{"formula": "amorphous Al₂O₃ surface at a coverage of 7.2 F atoms per nm²", "case": "surface Al atom (bonded to 3 O and F, and to Cl of the adsorbate; 3.0 Å below the adsorbate-free surface's top heavy atom) beside intact adsorbed TiCl4, surface coverage 0.90 nm⁻²", "xc": "PBEsol ΔSCF on r²SCAN+rVV10 geometries", "remark": "its lab check passed, but had no case like this; one small patch, and a learned potential made the glass; the surface is metastable, as it has a lower form; partly dissociated, with a bond stretched by over 18%; a bond of the surface opens", "Al 2p3/2 chemical shift referenced to the substrate's own Al 2p3/2 line [eV]": -0.07}